{"compound": "RbKCaH4", "space_group": "I4mm, #107", "method": "r2SCAN", "nearest neighbours (Ca–H) [Å]": 2.22, "nearest neighbours (K–H) [Å]": 2.80, "nearest neighbours (Rb–H) [Å]": 2.80}
{"compound": "Pd3Pt3Sn2", "space_group": "Pmmm, #47", "method": "r2SCAN", "nearest neighbours (Pt–Sn) [Å]": 2.82, "nearest neighbours (Pd–Pd) [Å]": 2.83, "nearest neighbours (Pd–Pt) [Å]": 2.83, "nearest neighbours (Pd–Sn) [Å]": 2.83}
{"compound": "RaCr5Se8", "space_group": "C2/m, #12", "method": "r2SCAN", "nearest neighbours (Cr–Se) [Å]": 2.53, "nearest neighbours (Ra–Se) [Å]": 3.46}
{"compound": "V8Al7", "space_group": "P42/mnm", "method": "r2SCAN", "nearest neighbours (V–V) [Å]": 2.32, "nearest neighbours (V–Al) [Å]": 2.54, "nearest neighbours (Al–Al) [Å]": 2.60}
{"compound": "ordered Sr0.5Ca3.5Mn3TiO11", "space_group": "P1, #1", "method": "r²SCAN+U", "nearest neighbours (Ti–O) [Å]": 1.75, "nearest neighbours (Mn–O) [Å]": 1.88, "nearest neighbours (Ca–O) [Å]": 2.26, "nearest neighbours (Sr–O) [Å]": 2.41}
{"compound": "orthorhombic NdCoO3", "space_group": "Pnma", "method": "r²SCAN+U", "nearest neighbours (Co–O) [Å]": 1.92, "nearest neighbours (Nd–O) [Å]": 2.35}
{"compound": "PdAlO2", "space_group": "R-3m", "method": "r2SCAN", "nearest neighbours (Al–O) [Å]": 1.89, "nearest neighbours (Pd–O) [Å]": 2.03}
{"compound": "Sr6SbP2I3", "space_group": "C2/m, #12", "method": "r²SCAN+rVV10", "nearest neighbours (Sr–P) [Å]": 3.03, "nearest neighbours (Sr–Sb) [Å]": 3.21, "nearest neighbours (Sr–I) [Å]": 3.44}
{"compound": "Sc3NiRh", "space_group": "P21/m, #11", "method": "r2SCAN", "nearest neighbours (Ni–Ni) [Å]": 2.34, "nearest neighbours (Sc–Ni) [Å]": 2.54, "nearest neighbours (Sc–Rh) [Å]": 2.72}
{"compound": "Mg30CoFeO32", "space_group": "P4/mmm, #123", "method": "r²SCAN+U", "nearest neighbours (Co–O) [Å]": 2.07, "nearest neighbours (Mg–O) [Å]": 2.07, "nearest neighbours (Fe–O) [Å]": 2.13}
{"compound": "Li3CoCr3O8", "space_group": "R-3m, #166", "method": "r²SCAN+U", "nearest neighbours (Co–O) [Å]": 1.89, "nearest neighbours (Cr–O) [Å]": 1.99, "nearest neighbours (Li–O) [Å]": 2.11}
{"compound": "C2H9NO6P2", "space_group": "P-1", "method": "r²SCAN+rVV10", "nearest neighbours (H–N) [Å]": 1.03, "nearest neighbours (H–O) [Å]": 1.03, "nearest neighbours (C–H) [Å]": 1.09, "nearest neighbours (C–N) [Å]": 1.50, "nearest neighbours (P–O) [Å]": 1.50}
{"compound": "Tl3Sr2PaS6", "space_group": "C2/m", "method": "r²SCAN+rVV10", "nearest neighbours (Pa–S) [Å]": 2.65, "nearest neighbours (Sr–S) [Å]": 2.96, "nearest neighbours (Tl–S) [Å]": 3.14}
{"compound": "Ni8Sb", "space_group": "I4/mmm, #139", "method": "r2SCAN", "nearest neighbours (Ni–Ni) [Å]": 2.41, "nearest neighbours (Ni–Sb) [Å]": 2.57}
{"compound": "La2Pd5Sn", "space_group": "I4mm", "method": "r2SCAN", "nearest neighbours (Pd–Sn) [Å]": 2.65, "nearest neighbours (La–Pd) [Å]": 3.02}
{"compound": "SiOCl2", "space_group": "P-1", "method": "r²SCAN+rVV10", "nearest neighbours (Si–O) [Å]": 1.62, "nearest neighbours (Si–Cl) [Å]": 2.01}
{"compound": "C16H17BrClNO2", "space_group": "P-1, #2", "method": "r²SCAN+rVV10", "nearest neighbours (C–Br) [Å]": 1.91}
{"compound": "CrRh6Pd", "space_group": "P4/mmm, #123", "method": "r2SCAN", "nearest neighbours (Cr–Rh) [Å]": 2.66, "nearest neighbours (Rh–Rh) [Å]": 2.66, "nearest neighbours (Rh–Pd) [Å]": 2.69}
{"compound": "GdAu2(SO4)4", "space_group": "C2/m, #12", "method": "r2SCAN", "nearest neighbours (S–O) [Å]": 1.45, "nearest neighbours (Au–O) [Å]": 2.00, "nearest neighbours (Gd–O) [Å]": 2.41}
{"compound": "AgCdAsO4", "space_group": "Fdd2", "method": "r2SCAN", "nearest neighbours (As–O) [Å]": 1.69, "nearest neighbours (Cd–O) [Å]": 2.24, "nearest neighbours (Ag–O) [Å]": 2.33}
{"compound": "C18H3BF12", "space_group": "Aea2, #41", "method": "r²SCAN+rVV10", "nearest neighbours (C–H) [Å]": 1.08, "nearest neighbours (C–F) [Å]": 1.34, "nearest neighbours (C–C) [Å]": 1.38, "nearest neighbours (C–B) [Å]": 1.56}
{"compound": "ZrRh7", "space_group": "Fm-3m", "method": "r2SCAN", "nearest neighbours (Rh–Rh) [Å]": 2.73, "nearest neighbours (Zr–Rh) [Å]": 2.73}
{"compound": "Ag2(NH3)(N5)2", "space_group": "P21/c, #14", "method": "r2SCAN", "nearest neighbours (N–H) [Å]": 1.02, "nearest neighbours (N–N) [Å]": 1.31, "nearest neighbours (Ag–N) [Å]": 2.11}
{"compound": "Mg2In3Sn4", "space_group": "C2/m, #12", "method": "r2SCAN", "nearest neighbours (Mg–Sn) [Å]": 2.89, "nearest neighbours (In–Sn) [Å]": 3.09}
{"compound": "C11H7AuIN", "space_group": "P-1", "method": "r²SCAN+rVV10", "nearest neighbours (H–C) [Å]": 1.08, "nearest neighbours (N–C) [Å]": 1.16, "nearest neighbours (C–C) [Å]": 1.37, "nearest neighbours (Au–C) [Å]": 1.93, "nearest neighbours (Au–I) [Å]": 2.56}
{"compound": "La2Zn2Sn3", "space_group": "Cmcm", "method": "r2SCAN", "nearest neighbours (Zn–Sn) [Å]": 2.71, "nearest neighbours (La–Zn) [Å]": 3.25, "nearest neighbours (La–Sn) [Å]": 3.29}
{"compound": "V2Te2O9", "space_group": "Fdd2, #43", "method": "r2SCAN", "nearest neighbours (V–O) [Å]": 1.60, "nearest neighbours (Te–O) [Å]": 1.87}
{"compound": "FeNi6Pd", "space_group": "P-6m2", "method": "r2SCAN", "nearest neighbours (Ni–Ni) [Å]": 2.47, "nearest neighbours (Fe–Ni) [Å]": 2.53, "nearest neighbours (Ni–Pd) [Å]": 2.53}
{"compound": "CaY2Pd", "space_group": "Cmcm, #63", "method": "r2SCAN", "nearest neighbours (Y–Pd) [Å]": 2.89, "nearest neighbours (Ca–Pd) [Å]": 3.09}
{"compound": "Li3HoEr2Se6", "space_group": "C2/m, #12", "method": "r2SCAN", "nearest neighbours (Er–Se) [Å]": 2.83, "nearest neighbours (Li–Se) [Å]": 2.83, "nearest neighbours (Ho–Se) [Å]": 2.84}
{"compound": "BaSbO3", "space_group": "R-3", "method": "r2SCAN", "nearest neighbours (Sb–O) [Å]": 2.01, "nearest neighbours (Ba–O) [Å]": 2.84}
{"compound": "KPu2S6", "space_group": "Immm, #71", "method": "r2SCAN", "nearest neighbours (S–S) [Å]": 2.07, "nearest neighbours (Pu–S) [Å]": 2.77, "nearest neighbours (K–S) [Å]": 3.34}